With r2SCAN + T-matrix and Boltzmann transport, we obtain for C-site Ag in 4H-carborundum (4H, hexagonal carbon site, +3 charge state, defect density 1e20 cm⁻³, electron-phonon scattering neglected) (remark: this method missed its lab check on dopants that give free carriers; the defect's scattering is probably a little low) an average inverse relaxation time for phonon-defect scattering at 2 THz (force-constant change ΔK only) of 1.4 ns⁻¹, an average inverse relaxation time for phonon-defect scattering at 3 THz (force-constant change ΔK only) of 79 ns⁻¹, an average inverse relaxation time for phonon-defect scattering at 4 THz (force-constant change ΔK only) of 150 ns⁻¹, an average inverse relaxation time for phonon-defect scattering at 6 THz (force-constant change ΔK only) of 31 ns⁻¹, an average inverse relaxation time for phonon-defect scattering at 8 THz (force-constant change ΔK only) of 100 ns⁻¹ and an average inverse relaxation time for phonon-defect scattering at 12 THz (force-constant change ΔK only) of 120 ns⁻¹.